Simulation summary

| Crystal | System | Functional | Remark | Net Ru growth per cycle (100 °C) [atoms/nm²] | Net Ru growth per cycle (200 °C) [atoms/nm²] |
|---|---|---|---|---|---|
| RuCp2–O2–CH3OH thermal Ru ALD process on Ru(0001) | doses: 10 Pa for 2 s then 100 Pa for 10 s then 100 Pa for 10 s, with 5 s purges | a mean-field microkinetic model on optB88-vdW//rev-vdW-DF2 (worse than guessing on published processes) | this model missed its lab check; the model has no sink for the precursor's carbon, so any that stays limits growth; no growth of Ru, with solid RuO2 favoured; that may be false, as this functional puts deposition too far uphill | 0.00 | 0.00 |